Computed values

HSE06 hybrid DFT run on ScIn2Cu3O6 in No. 12 finished: calculated band gap = 2.41 eV